- reaction Ir(Me-amd)(CO)* → Ir(CO)* + Me-amd* on Ir(111), Me-amd: N,N'-dimethylacetamidinate: harmonic transition-state theory on RPBE//rev-vdW-DF2 log10(kf/s⁻¹) at 200 °C 12.7, log10(kf/s⁻¹) at 300 °C 12.8, log10(kf/s⁻¹) at 400 °C 12.9, log10 of the backward rate constant in site⁻¹ s⁻¹ at 300 °C and unit coverages 10.4
- the reaction SiH2CH3* → CH3* + SiH2* on Ni(111): harmonic transition-state theory on RPBE//rev-vdW-DF2 log10(kf/s⁻¹) at 200 °C -0.6, log10(kf/s⁻¹) at 300 °C 1.6, log10(kf/s⁻¹) at 400 °C 3.2, log10 of the backward rate constant in site⁻¹ s⁻¹ at 300 °C and unit coverages 8.4
- surface reaction cyclo[C(CH2)CHCHCHCH](ads) → cyclo[C(CH2)CCHCHCH](ads) + H(ads) on ScSi(010) with Sc/Si termination (cell with c < a < b): harmonic transition-state theory on r2SCAN+rVV10//rev-vdW-DF2 (remark: the same calculation in rev-vdW-DF2 missed its lab check on barriers) log10(kf/s⁻¹) at 200 °C -3.3, log10(kf/s⁻¹) at 300 °C -0.5, log10(kf/s⁻¹) at 400 °C 1.5, log10 of the backward rate constant in site⁻¹ s⁻¹ at 300 °C and unit coverages 3.4, reactive sticking coefficient at 300 °C (log10) 0.0
- surface reaction CHNH2(a) → NH2(a) + CH(a) on Si-terminated MnP-structured RhSi(011) (axes b < a < c): harmonic transition-state theory on r2SCAN+rVV10//rev-vdW-DF2 (remark: the same calculation in rev-vdW-DF2 missed its lab check on barriers) log10(kf/s⁻¹) at 200 °C 3.6, log10(kf/s⁻¹) at 300 °C 5.1, log10(kf/s⁻¹) at 400 °C 6.2, log10 of the backward rate constant in site⁻¹ s⁻¹ at 300 °C and unit coverages 2.4
- C2H6(a) → C2H5(a) + H(a) on the Al-terminated (110) face of Al3Ti: harmonic transition-state theory on RPBE//rev-vdW-DF2 log10(kf/s⁻¹) at 200 °C -6.6, log10(kf/s⁻¹) at 300 °C -3.4, log10(kf/s⁻¹) at 400 °C -1.2, log10 of the backward rate constant in site⁻¹ s⁻¹ at 300 °C and unit coverages 4.1, reactive sticking coefficient at 300 °C (log10) -18.0
- the reaction CH3NH* → CH2NH* + H* on Si-terminated hexagonal MoSi2(10-11): harmonic transition-state theory on optB88-vdW//rev-vdW-DF2 (remark: the same calculation in rev-vdW-DF2 missed its lab check on barriers) log10(kf/s⁻¹) at 200 °C -1.3, log10(kf/s⁻¹) at 300 °C 1.2, log10(kf/s⁻¹) at 400 °C 2.9, log10 of the backward rate constant in site⁻¹ s⁻¹ at 300 °C and unit coverages 2.5
- reaction cyclo[CH2CH2CH2CH2CHCH]* → cyclo[CH2CH2CH2CHCHCH]* + H* on Si-terminated Mo5Si3(110): harmonic transition-state theory on RPBE//rev-vdW-DF2 log10(kf/s⁻¹) at 200 °C 3.6, log10(kf/s⁻¹) at 300 °C 5.2, log10(kf/s⁻¹) at 400 °C 6.3, log10 of the backward rate constant in site⁻¹ s⁻¹ at 300 °C and unit coverages 8.4, reactive sticking coefficient at 300 °C (log10) -10.4
- reaction Ta(N(CH3)2)* + H* → Ta* + HN(CH3)2* on Al-terminated Al3Ta(110): harmonic transition-state theory on rev-vdW-DF2 (remark: this method missed its lab check on barriers; the saddle is only one stage's, and another may be higher; DFT didn't follow the whole path) common logarithm of the rate constant of the forward reaction in s⁻¹ per site, at 200 °C and unit coverages -0.2, common logarithm of the rate constant of the forward reaction in s⁻¹ per site, at 300 °C and unit coverages 2.0, common logarithm of the rate constant of the forward reaction in s⁻¹ per site, at 400 °C and unit coverages 3.5, log10 of the backward rate constant in site⁻¹ s⁻¹ at 300 °C and unit coverages 7.6
- conversion of adsorbed CH2NCCH and adsorbed oxygen into adsorbed CHCNCH and adsorbed OH on Ru(10-11): harmonic transition-state theory on RPBE//rev-vdW-DF2 common logarithm of the rate constant of the forward reaction in s⁻¹ per site, at 200 °C and unit coverages -5.9, common logarithm of the rate constant of the forward reaction in s⁻¹ per site, at 300 °C and unit coverages -2.4, common logarithm of the rate constant of the forward reaction in s⁻¹ per site, at 400 °C and unit coverages 0.0, log10 of the backward rate constant in site⁻¹ s⁻¹ at 300 °C and unit coverages 3.3
- elementary step CH3CHC(O)CHCHCHCH* + * → CH3CHC(O)CHCHCHC* + H* on Rh(111): harmonic transition-state theory on rev-vdW-DF2 (remark: this method missed its lab check on barriers) log10(kf/s⁻¹) at 200 °C 10.0, log10(kf/s⁻¹) at 300 °C 10.6, log10(kf/s⁻¹) at 400 °C 11.0, log10 of the backward rate constant in site⁻¹ s⁻¹ at 300 °C and unit coverages 8.7
- the reaction SiClOC(CH3)(CHC(CH3)(O))* → acac* + SiCl* on Si-terminated PtSi(011) (axes b < a < c), acac: acetylacetonate: harmonic transition-state theory on RPBE//rev-vdW-DF2 (remark: the barrier may be too low, as DFT didn't follow the whole path) log10(kf/s⁻¹) at 200 °C 2.4, log10(kf/s⁻¹) at 300 °C 4.6, log10(kf/s⁻¹) at 400 °C 6.2, log10 of the backward rate constant in site⁻¹ s⁻¹ at 300 °C and unit coverages 6.8
- formation of MoN* and HF* from Mo(HF)N* on the Mo/N-terminated (001) facet of β-phase Mo2N: harmonic transition-state theory on optB88-vdW//rev-vdW-DF2 (remark: the same calculation in rev-vdW-DF2 missed its lab check on barriers) log10(kf/s⁻¹) at 200 °C 9.8, log10(kf/s⁻¹) at 300 °C 10.3, log10(kf/s⁻¹) at 400 °C 10.7, log10 of the backward rate constant in site⁻¹ s⁻¹ at 300 °C and unit coverages 12.5
- the reaction Si2* → 2 Si* on Si-terminated NbSi2(10-12): harmonic transition-state theory on r2SCAN+rVV10//rev-vdW-DF2 (remark: the same calculation in rev-vdW-DF2 missed its lab check on barriers; the saddle has no imaginary mode on a rigid slab) log10(kf/s⁻¹) at 200 °C 5.9, log10(kf/s⁻¹) at 300 °C 7.1, log10(kf/s⁻¹) at 400 °C 8.0, log10 of the backward rate constant in site⁻¹ s⁻¹ at 300 °C and unit coverages 11.6
- the reaction CHCCCH* → CHCCC* + H* on Mo(321): harmonic transition-state theory on r2SCAN+rVV10//rev-vdW-DF2 (remark: the same calculation in rev-vdW-DF2 missed its lab check on barriers) log10(kf/s⁻¹) at 200 °C 7.5, log10(kf/s⁻¹) at 300 °C 8.5, log10(kf/s⁻¹) at 400 °C 9.2, log10 of the backward rate constant in site⁻¹ s⁻¹ at 300 °C and unit coverages 3.9, reactive sticking coefficient at 300 °C (log10) 0.0
- the reaction MoF* → Mo* + F* on Si-terminated Mo3Si(110): harmonic transition-state theory on r2SCAN+rVV10//rev-vdW-DF2 (remark: the same calculation in rev-vdW-DF2 missed its lab check on barriers; the saddle has no imaginary mode on a rigid slab; an earlier saddle may be higher) log10(kf/s⁻¹) at 200 °C 0.0, log10(kf/s⁻¹) at 300 °C 2.1, log10(kf/s⁻¹) at 400 °C 3.6, log10 of the backward rate constant in site⁻¹ s⁻¹ at 300 °C and unit coverages 6.9
- reaction Ir(CH3C(O)CHC(CH2)O)(acac)* → Ir(acac)* + CH3C(O)CHC(CH2)O* on Al/Ir-terminated IrAl(110), acac: acetylacetonate: harmonic transition-state theory on r2SCAN+rVV10//rev-vdW-DF2 (remark: the same calculation in rev-vdW-DF2 missed its lab check on barriers; the barrier may be far too high, as the path may not begin at the reactant's lowest pose; DFT didn't follow the whole path) log10(kf/s⁻¹) at 200 °C -4.9, log10(kf/s⁻¹) at 300 °C -1.8, log10(kf/s⁻¹) at 400 °C 0.4, log10 of the backward rate constant in site⁻¹ s⁻¹ at 300 °C and unit coverages -3.6
- AlH3* + NiCl2* → AlH3Cl* + NiCl* on NiAl(110) (Al/Ni termination): harmonic transition-state theory on RPBE//rev-vdW-DF2 (remark: the saddle has no imaginary mode on a rigid slab; close to its periodic image, so may depend on the cell's size; the saddle is only one stage's, and another may be higher; DFT didn't follow the whole path) common logarithm of the rate constant of the forward reaction in s⁻¹ per site, at 200 °C and unit coverages 10.2, common logarithm of the rate constant of the forward reaction in s⁻¹ per site, at 300 °C and unit coverages 10.8, common logarithm of the rate constant of the forward reaction in s⁻¹ per site, at 400 °C and unit coverages 11.1, log10 of the backward rate constant in site⁻¹ s⁻¹ at 300 °C and unit coverages 6.1
- scission of SiHI3* into SiI3* and H* on the (100) face of the δ phase of Ni2Si terminated by Ni (axes b < a < c): harmonic transition-state theory on RPBE//rev-vdW-DF2 (remark: it probably has a faster way to split) log10(kf/s⁻¹) at 200 °C 13.0, log10(kf/s⁻¹) at 300 °C 13.1, log10(kf/s⁻¹) at 400 °C 13.1, log10 of the backward rate constant in site⁻¹ s⁻¹ at 300 °C and unit coverages 7.6, reactive sticking coefficient at 300 °C (log10) 0.0
- Al(N(CH3)2)3* → Al(N(CH3)2)2* + N(CH3)2* on the Al/Sc-terminated Al3Sc(111) surface: harmonic transition-state theory on rev-vdW-DF2 (remark: this method missed its lab check on barriers) log10(kf/s⁻¹) at 200 °C 7.8, log10(kf/s⁻¹) at 300 °C 8.6, log10(kf/s⁻¹) at 400 °C 9.3, log10 of the backward rate constant in site⁻¹ s⁻¹ at 300 °C and unit coverages 7.9, reactive sticking coefficient at 300 °C (log10) 0.0
- reaction Ti(N(CH3)2)Cl* → TiCl* + N(CH3)2* on Si-terminated C54-TiSi2(111): harmonic transition-state theory on optB88-vdW//rev-vdW-DF2 (remark: the same calculation in rev-vdW-DF2 missed its lab check on barriers) log10(kf/s⁻¹) at 200 °C 11.3, log10(kf/s⁻¹) at 300 °C 11.6, log10(kf/s⁻¹) at 400 °C 11.8, log10 of the backward rate constant in site⁻¹ s⁻¹ at 300 °C and unit coverages 11.9
- the reaction CH2CH* → CH2* + CH* on Si-terminated tetragonal WSi2(112): harmonic transition-state theory on r2SCAN+rVV10//rev-vdW-DF2 (remark: the same calculation in rev-vdW-DF2 missed its lab check on barriers; the surface itself rearranges) log10(kf/s⁻¹) at 200 °C 5.2, log10(kf/s⁻¹) at 300 °C 6.6, log10(kf/s⁻¹) at 400 °C 7.6, log10 of the backward rate constant in site⁻¹ s⁻¹ at 300 °C and unit coverages 1.9
- the reaction CH3C* → CH3* + C* on Ru/Si-terminated CsCl-type RuSi(110): harmonic transition-state theory on RPBE//rev-vdW-DF2 log10(kf/s⁻¹) at 200 °C -6.4, log10(kf/s⁻¹) at 300 °C -3.0, log10(kf/s⁻¹) at 400 °C -0.6, log10 of the backward rate constant in site⁻¹ s⁻¹ at 300 °C and unit coverages 5.3
- CH2NCC* fragmentation step giving CH2* + CCN* on a NiSi(111) slab with an Ni/Si mixed termination: harmonic transition-state theory on rev-vdW-DF2 (remark: this method missed its lab check on barriers) log10(kf/s⁻¹) at 200 °C 1.0, log10(kf/s⁻¹) at 300 °C 3.4, log10(kf/s⁻¹) at 400 °C 5.2, log10 of the backward rate constant in site⁻¹ s⁻¹ at 300 °C and unit coverages -4.0
- reaction AlFI3(a) → AlFI2(a) + I(a) on Al-terminated γ-TiAl(110): harmonic transition-state theory on optB88-vdW//rev-vdW-DF2 (remark: the same calculation in rev-vdW-DF2 missed its lab check on barriers) log10(kf/s⁻¹) at 200 °C 7.1, log10(kf/s⁻¹) at 300 °C 8.0, log10(kf/s⁻¹) at 400 °C 8.7, log10 of the backward rate constant in site⁻¹ s⁻¹ at 300 °C and unit coverages 3.2